We ran r2SCAN+rVV10 on a neutral I vacancy in HgC3NH10I3 in P21/c (I-rich) and found that its formation energy is 1.75 eV.

We ran r²SCAN on a lithium interstitial defect in Ti3Ni7 in C2/m, No. 12 and found that its binding energy of one added Li atom is -2.52 eV, its voltage for one added Li atom is -2.52 V, its volume that one added Li atom takes up is 11.9 Å³ and its change of the cell's net moment with one Li atom added is 0.00 μB.

We ran r²SCAN on the (001) SrNiAl4 surface in Pmma, No. 51 and found that its adsorption energy of whole NH3 in r2SCAN is -0.74 eV.

When the (10-17) YNi6Ge4 surface in R-3m, No. 166 is calculated with r²SCAN, the work function is 4.20 eV.

We ran GW (G₀W₀@r2SCAN) on anhydrite (CaSO4) in Cmcm and found that its calculated band gap is 9.79 eV.

We ran r2SCAN+U on VSbO5 in C2/c, No. 15 and found that its energy of a vacancy of O in a face is 3.06 eV.

When the (101) Zr6Pb2O surface in P4/mnc, No. 128 is calculated with RPBE, the adsorption energy of whole CO in RPBE is -1.85 eV.

We ran the study of a defect (r2SCAN+rVV10, against HSE06's band edges) on a hydrogen interstitial defect in Ca3Al2P4 in C2/c, No. 15 and found that its defect's formation energy in mid-gap, under the growth that favours it is 1.21 eV.

We ran r²SCAN on ScCoSi in P4/nmm, No. 129 (remark: the magnetic order is undecided) and found that its largest atomic moment is 0.21 μB, its magnetisation is 0.00 T, its size of the spin polarisation at Fermi level is 0.00 % and its lead of parallel spins over the best other order is 0.0 meV per magnetic atom.

When the (001) ErMn2Si2 surface in I4/mmm, No. 139 (slab: large) is calculated with learned potential, on a structure that it relaxed and DFT didn't, the adsorption energy of N by a learned potential, on a structure that it relaxed and DFT didn't is -1.80 eV, the adsorption energy of O by a learned potential, on a structure that it relaxed and DFT didn't is -1.93 eV and the adsorption energy of N less that of O by a learned potential, on a structure that it relaxed and DFT didn't is 0.123 eV.

We ran r2SCANh on Zn8Ti7RuN16 in P1, No. 1 and found that its magnetic moment is 0.00 μB per atom.

We ran r²SCAN on the (011) NaLa2RuO6 surface in P21/c, No. 14 and found that its surface energy is 1.03 J/m².

We ran HSE06 with spin-orbit coupling where it matters, at 300 K on PbBi12O20 sillenite and found that its density-of-states mass of the electrons in HSE06 is 3.43 mₑ.

We ran r2SCAN+rVV10 on Cu2MgSiSe4 in Pmn21 and found that its binding energy of a hydrogen-like donor is 30.5 meV, its orbital radius of a hydrogen-like donor is 26.5 Å and its static permittivity that screens a point charge is 8.9.

We ran r²SCAN on ScAsO3 in Pnma, No. 62 and found that its formation energy is -2.48 eV per atom.

We ran r2SCAN+rVV10 on the (100) antiperovskite Ca3TlN surface and found that its surface energy is 0.79 J/m².

We ran r²SCAN on Hf20RhAg3Sn12 in P-31m, No. 162 and found that its formation energy is -0.40 eV per atom.

When W6Mo in R-3, No. 148 is calculated with r²SCAN, the volume is 15.8 Å³ per atom.

We ran r²SCAN on the (0001) Ir2Si3 surface in P63/mmc, No. 194 and found that its surface energy is 1.45 J/m².

We ran the study of a defect (r2SCAN+rVV10, against HSE06's band edges) on chlorine on the sulfur site in Bi2Se2S in Pnma, No. 62 and found that its defect's formation energy in mid-gap, under the growth that favours it is -0.26 eV.

We ran r2SCAN+rVV10 on Sc3C in P-3m1, No. 164 and found that its density is 3.12 g/cm³, its energy above competing phases is 29 meV/atom, its cohesive energy is 5.50 eV/atom and its states at Fermi level is 0.58 per eV per atom.

When Ba3Ir2O7 in I4/mmm, No. 139 is calculated with r²SCAN, the volume is 14.4 Å³ per atom.

We ran HSE06 on Ca11(CN2)2N6 in P42/mnm, No. 136 and found that its calculated least direct gap is 1.63 eV.

When Ba7LuAl16O32 in P1, No. 1 is calculated with r²SCAN, the volume is 14.8 Å³ per atom.

We ran LDA on Y31TiAg32 in Im-3m and found that its density is 7.39 g/cm³, its energy above competing phases is 16 meV/atom and its states at Fermi level is 0.63 per eV per atom.

When Nb2MoO6 in P21/c, No. 14 is calculated with r2SCAN+rVV10, the volume is 11.4 Å³ per atom.

We ran r²SCAN on SmZn2Ga2 in I4/mmm, No. 139 and found that its density is 7.62 g/cm³, its energy above competing phases is -42 meV/atom and its states at Fermi level is 0.23 per eV per atom.

When the (0001) face of tsumoite (BiTe) is calculated with rev-vdW-DF2, the work function is 4.76 eV.

We ran r²SCAN on the (10-2) Fe5Ga2Si surface in C2/m, No. 12 and found that its surface energy is 1.70 J/m².

We ran PBE0 on Sr7Mg16PtO24 in Fmm2, No. 42 and found that its density is 4.41 g/cm³ and its energy above competing phases is 122 meV/atom.

When Cu2ZrSeS2 in C2/m is calculated with an optimally tuned hybrid (PBE-based, with a spin-orbit correction), the calculated excess of the least direct gap over the band gap, by the optimally tuned hybrid is 0.28 eV.

When K4Ta3O10 in I4/mmm is calculated with r²SCAN, the bulk modulus is 121 GPa.